[r2SCAN] In4C2SSe in I-4: elastic modulus C13 = 68.13 GPa, elastic modulus C33 = 111.1 GPa, elastic modulus C44 = 54.55 GPa, Hill-averaged Poisson ratio = 0.301, polycrystalline longitudinal elastic wave velocity vl = 4.844 km s⁻¹, vt (polycrystal) = 2.583 km s⁻¹
[PBEsol] K2CaTa2O7 in I4/mmm: elastic modulus C13 = 42.93 GPa, elastic modulus C33 = 138.1 GPa, elastic modulus C44 = 33.79 GPa, Hill-averaged Poisson ratio = 0.262, polycrystalline longitudinal elastic wave velocity vl = 5.666 km s⁻¹, vt (polycrystal) = 3.218 km s⁻¹
[r2SCAN] SrScS2 in R-3m: elastic modulus C13 = 51.10 GPa, elastic modulus C33 = 136.3 GPa, elastic modulus C44 = 65.68 GPa, Hill-averaged Poisson ratio = 0.226, polycrystalline longitudinal elastic wave velocity vl = 6.176 km s⁻¹, vt (polycrystal) = 3.675 km s⁻¹
[r2SCAN] Sr2CdZnO2Se2 in P3m1, on the lattice of Sr2CdZnO2S2: elastic modulus C13 = 62.07 GPa, elastic modulus C33 = 101.3 GPa, elastic modulus C44 = 33.37 GPa, Hill-averaged Poisson ratio = 0.341, polycrystalline longitudinal elastic wave velocity vl = 4.694 km s⁻¹, vt (polycrystal) = 2.307 km s⁻¹
[r2SCAN] LaAsS₄ in I4₁/a: elastic modulus C13 = 43.68 GPa, elastic modulus C33 = 82.71 GPa, elastic modulus C44 = 20.78 GPa, Hill-averaged Poisson ratio = 0.344, polycrystalline longitudinal elastic wave velocity vl = 4.813 km s⁻¹, vt (polycrystal) = 2.345 km s⁻¹
[HSE06] Cs₂USe₄ in I4/mmm: elastic modulus C13 = 7.18 GPa, elastic modulus C33 = 27.67 GPa, elastic modulus C44 = 3.52 GPa, Hill-averaged Poisson ratio = 0.296
[PBEsol] ScHfTaO₆ in P-31c: elastic modulus C13 = 114.0 GPa, elastic modulus C33 = 199.4 GPa, elastic modulus C44 = 92.35 GPa, Hill-averaged Poisson ratio = 0.286, polycrystalline longitudinal elastic wave velocity vl = 6.210 km s⁻¹, vt (polycrystal) = 3.402 km s⁻¹
[r2SCAN] Ca₂IrO₄ in I4/mmm: elastic modulus C13 = 77.96 GPa, elastic modulus C33 = 310.3 GPa, elastic modulus C44 = 61.14 GPa, Hill-averaged Poisson ratio = 0.346, polycrystalline longitudinal elastic wave velocity vl = 6.188 km s⁻¹, vt (polycrystal) = 3.002 km s⁻¹
[HSEsol] TiFePd₂ in I4/mmm: elastic modulus C13 = 140.4 GPa, elastic modulus C33 = 298.1 GPa, elastic modulus C44 = 103.6 GPa, largest local spin magnetic moment μ_spin = 3.354 μB, Hill-averaged Poisson ratio = 0.311, polycrystalline longitudinal elastic wave velocity vl = 5.573 km s⁻¹
[r2SCAN] Rb₂MgF₂I₂ in I4/mmm: elastic modulus C13 = 7.74 GPa, elastic modulus C33 = 24.01 GPa, elastic modulus C44 = 8.60 GPa, Hill-averaged Poisson ratio = 0.297
[rVV10] TiVNb2S8 in P-3m1: elastic modulus C13 = 15.92 GPa, elastic modulus C33 = 52.78 GPa, elastic modulus C44 = 14.44 GPa, largest local spin magnetic moment μ_spin = 1.049 μB, Hill-averaged Poisson ratio = 0.241
[PBEsol] Ba₂PtNiSb₂ in P-6m2: elastic modulus C13 = 31.87 GPa, elastic modulus C33 = 75.63 GPa, elastic modulus C44 = 24.89 GPa, largest local spin magnetic moment μ_spin = 0.160 μB, Hill-averaged Poisson ratio = 0.324, polycrystalline longitudinal elastic wave velocity vl = 3.508 km s⁻¹